Crystal; Space group; Case; Method; Remark; Result
Ta substituting for one Al atom at a depth of 5.3 Å in Al-terminated Al3Ta(110); -; -; r2SCAN+rVV10 on rescaled rev-vdW-DF2 geometries; the same calculation in rev-vdW-DF2 missed its lab check on pure metals; substitution energy (Ta taken from solid Ta, Al returned to solid Al) 1.51 eV
rutile (titanium dioxide); -; copper-for-titanium substitution, charge +2, spin 5/2, about C1 symmetry, nucleus: O with 3 Ti at 1.91 to 2.03 Å, 3.51 Å from the atom with the most spin, mean of 2 alike; DD-PBE0 on HSE06 geometries; a lower, rearranged state exists; "isotropic ¹⁷O hyperfine coupling a -0.94 MHz; axial ¹⁷O hyperfine coupling b (A∥ = a + 2b) -1.13 MHz; net spin on the atom (in its Voronoi cell) 0.040 electrons"
methylated a-SiO2 (SiOCH model) with 2.8 Si-CH3 and 1.4 OH per nm²; -; octylphosphonic acid adsorbed, simulation cell cross-section 2.90 nm²; transition-state theory on optB88-vdW//r2SCAN+rVV10; "not checked against measurements; one patch of a glass that a learned potential made; the slab may have a lower form"; "Arrhenius activation energy of molecular desorption (250 °C) 1.65 eV; log10 of the rate constant of molecular desorption in s⁻¹ (150 °C) 1.2; log10 of the rate constant of molecular desorption in s⁻¹ (250 °C) 5.0; log10 of the rate constant of molecular desorption in s⁻¹ (350 °C) 7.5; log10 of the rate constant of molecular desorption in s⁻¹ (450 °C) 9.3"
isolated slab with 8 metal-atom layers built from bulk ferroelectric Pca21 Hf0.5Zr0.5O2 in the (101) orientation; -; polar axis c, Hf and Zr in alternate planes, at -3% biaxial strain, bare, faces named by its polarization as cut; r2SCAN+rVV10; "not checked against measurements; the film left that phase as it relaxed, and what it became depends on the search"; "mean bond length of O bound to 2 cations (at the polarization's positive face) 2.04 Å; mean Bader charge of O bound to 2 cations (at the polarization's positive face) -1.25 e; mean bond length of O bound to 3 cations (at the polarization's positive face) 2.14 Å; mean Bader charge of O bound to 3 cations (at the polarization's positive face) -1.30 e"
gas-phase dissociative electron attachment e⁻ + MoCp(OH)2 → MoCp(OH)⁻ + OH; -; -; r2SCAN-D4//ωB97X-D3(BJ); "not checked against measurements; a ground state's spin is unsure"; thermochemical threshold energy at 0 K 3.47 eV
a-HfO2 slab with 6.7 surface OH per nm²; -; full inhibitor layer of phenylphosphonic acid (bound by PhPO3H2 + OH* → PC6H5O3* + H* + H2O), in-plane cell area 1.19 nm², areal density of 3.3 molecules/nm²; r2SCAN+rVV10; "one patch of a glass that a learned potential made; some protons have moved; the first product reacted further"; "mean length of the O-Hf bonds to the surface 2.16 Å; mean Bader charge of a molecule's largest adsorbed fragment -1.13 e; change in the cell's dipole moment from the uninhibited surface (positive if its positive end points outward) 0.15 e Å"
clean W(110) surface; -; O atom (bonded to C, and to 2 W of the surface) of intact adsorbed EtCOOH, surface coverage 0.88 nm⁻²; PBEsol ΔSCF on r2SCAN+rVV10 geometries; not checked against measurements; core-level O 1s binding-energy shift (relative to O bonded to C in gaseous EtCOOH, after adding the adsorbate-free surface's work function) -1.42 eV
hcp Ru(0001) on both sides of 12.3 H atoms per nm²; -; lower layer first, close-packed rows parallel; PBEsol + Landauer transport; "the same calculation in r2SCAN missed its lab check on sharp joins of pure metals; an idealized interface"; "specific resistance 0.112 fΩ m²; mean electron reflection probability 15.9 %; Landauer conductance per area 1.421 ×10¹⁵ S/m²"
SnO2 (P42/mnm) doped on the O site at an atomic ratio H/(H + O) = 1.56% (8.6×10²⁰ cm⁻³); -; neutral dopants arranged periodically, fixed undoped r2SCAN cell, without spin-orbit interaction; DFT-r2SCAN; the same calculation in HSE06 missed its lab check; "optical effective mass along c (undoped host with as many electrons in rigid bands) 0.332 m_e; optical effective mass perpendicular to c (undoped host with as many electrons in rigid bands) 0.405 m_e"
S substituting for one Si atom at a depth of 1.9 Å in Si-terminated PtSi(011); -; axes chosen so that b < a < c; rev-vdW-DF2; "this method missed its lab check on pure metals; metastable, as a structure with a displaced host atom lies over 1 eV lower"; "substitution energy (S taken from gaseous H2S minus H2, Si returned to solid Si) 1.49 eV; segregation energy (from the like site 5.1 Å deep, negative if this site is favored) -0.27 eV"
4H-silicon carbide; -; pair made of antisite carbon on the silicon sublattice and an oxygen-for-carbon substitution, 4H polytype, charge +2, on the Si site with 4 C at 1.88 to 1.89 Å and the C site with 4 Si at 1.88 to 1.90 Å, atom: C with 3 C at 1.52 to 1.53 Å, part of the defect; DFT-r2SCAN; -; Bader charge of C (ground state) 0.01 e
O vacancy in the vicinity of the a-InGaZn4O7/a-HfO2 interface; -; 5.5 Å into the amorphous HfO2 from interface 2, total charge +1, reaction: H in the O vacancy → the vacancy + H on a nearby anion; HISS; "one path at one site in one model; may include a change elsewhere in the stack; not checked against measurements"; forward barrier 2.78 eV
wurtzite Al0.67Sc0.33N(0001) film sandwiched between N-terminated VN(111) electrodes under short-circuit conditions; -; single-domain film of 8 cation layers, zigzag-chain ordering of the minority cation, abrupt interfaces, rocksalt VN coherently strained to the film; r2SCAN+rVV10; "not checked against measurements; an electrode reconstructed"; out-of-plane polarization in the film's middle as a share of the bulk's 98 %
the reaction SiHCH3* → CH3* + SiH* on Si-terminated TaSi2(10-12); -; -; r2SCAN+rVV10//rev-vdW-DF2; "the same calculation in rev-vdW-DF2 missed its lab check; the surface itself rearranges"; activation barrier from the adsorbed reactant 1.37 eV
amorphous H12Si108 (a-Si:H, 10 at.% H); -; reaction Si-H + H2O → Si-OH + H2 of one molecule with one Si-H bond, at one 1.5 Å bond picked for a low transition state, with the attacked Si bonded to H at 1.50, Si at 2.32, Si at 2.37 and Si at 2.38 Å, and the leaving H to 1 Si; PBE0-D3(BJ) on r2SCAN+rVV10 geometries; a learned potential made the glass; "theoretical gap of the cell at Γ (before the molecule comes) 2.23 eV; theoretical gap of the cell at Γ (with the molecule beside it, before it reacts) 2.12 eV; theoretical gap of the cell at Γ (at the transition state) 1.46 eV; theoretical gap of the cell at Γ (in the product) 2.24 eV"
amorphous In-Ga-Zn-O (In:Ga:Zn = 5:1:6); -; "Zn atom (with a share of the trapped electrons; neighbours O at 1.99, 2.00 and 2.01 Å; nearest metal Ga at 2.54 Å; 1.72 Å from the defect) at an O vacancy (charge 0; the missing O was bonded to 1 In, 1 Ga and 1 Zn; nearest metals Ga at 1.5 Å, Zn at 1.7 Å, In at 2.4 Å, Zn at 3.2 Å and In at 3.7 Å)"; DFT-r2SCAN; "not checked against measurements; a learned potential made the glass; with the core hole its sign may differ"; "initial-state Zn 1s binding-energy shift (relative to its element's mean in the defect-free film) 0.35 eV; initial-state Zn 1s binding-energy shift (relative to the same atom without the defect) 0.66 eV"
trigonal Te; P3121; interstitial Cr, in the growth that favours it most, with chemical potentials relative to the elements of -1.16 eV for Cr; r2SCAN+rVV10 with HSE06 band edges; "an unsure finite-size correction; a lower state may be missing; not checked against measurements"; "formation energy with Fermi level at valence band top (charge +2) 1.30 eV; formation energy with Fermi level at valence band top (charge +1) 1.47 eV; formation energy with Fermi level at valence band top (charge 0) 2.04 eV; formation energy with Fermi level in mid gap 1.77 eV"
the reaction BH3* + Br* → BH2* + HBr* on Mo(111); -; -; harmonic transition-state theory on r2SCAN+rVV10//rev-vdW-DF2; "the same calculation in rev-vdW-DF2 missed its lab check on barriers; only an estimate, as no saddle converged"; "log10 of the forward rate constant in s⁻¹ (200 °C, per site at unit coverages) -12.4; log10 of the forward rate constant in s⁻¹ (300 °C, per site at unit coverages) -7.9; log10 of the forward rate constant in s⁻¹ (400 °C, per site at unit coverages) -4.7; log10 of the backward rate constant in s⁻¹ (300 °C, per site at unit coverages) 12.7"
Si0.5Ge0.5(100)(2×1) with one Cl per dimer atom, after Cl-to-F exchange of 4.9 Cl/nm²; -; removal of one surface atom as GeF4(g), 1.23 nm^2 surface supercell; rev-vdW-DF2//r2SCAN+rVV10; "not checked against measurements; a rebuilt layer, which a real surface needn't reach; an upper bound; one random arrangement of the alloy"; removal energy (at the easiest site found, with any ligands taken from the surface) 5.96 eV
F-terminated α-Al2O3(0001) (15.3 F/nm²); -; ligand transfer F* + Hacac → acac* + HF, which hands acac to a top Al atom (originally bonded to 3 O and 3 F), 1.37 nm^2 surface supercell; r2SCAN+rVV10; "this method missed its lab check on barriers; a higher saddle may lie on the way; a lower path may exist; a surface atom is also pulled from its site; the saddle may be that of another motion"; "activation barrier (from the adsorbed state) 2.04 eV; transition-state energy (relative to the separated reactants) 1.57 eV; reverse barrier (from the adsorbed products) 0.00 eV"
SiH2(NMe2)2 adsorbed on Si(100)-(2×1), with one OH and one H on each dimer, and every OH on the same side of the row; -; molecularly adsorbed at 0.85 per nm²; r2SCAN+rVV10; not checked against measurements; adsorption energy (negative if bound) -0.89 eV
amorphous CaMgSi2O6; -; reaction Si-O + H2O → Si-OH + H-O of one molecule with one Si-O bond, at one 1.59 Å bond picked as typical, with the attacked Si bonded to 4 O, and the leaving O to 1 Si and 2 Ca at angles of 129° and 130° to the bond; rev-vdW-DF2 on r2SCAN+rVV10 geometries; "the same calculation in r2SCAN+rVV10 missed its lab check on reaction energies; a learned potential made the glass; other bonds change too; the search is unsure in glasses with a metal; the attacked bond doesn't fully break"; reaction energy (from the free gas and the empty glass, negative if favourable) 0.51 eV
reaction Ir(EtCp)* → Ir(cyclo[C(CHCH3)CHCHCHCH])* + H* on Ir(111); -; -; harmonic transition-state theory on RPBE//rev-vdW-DF2; -; "log10 of the forward rate constant in s⁻¹ (200 °C) 4.0; log10 of the forward rate constant in s⁻¹ (300 °C) 5.5; log10 of the forward rate constant in s⁻¹ (400 °C) 6.6; log10 of the backward rate constant in s⁻¹ (300 °C, per site at unit coverages) 10.7"
gas-phase dissociative electron attachment e⁻ + SiH2Et → SiH2⁻ + C2H5; -; -; PBE0-D3(BJ)//ωB97X-D3(BJ); not checked against measurements; thermochemical threshold energy at 0 K 1.48 eV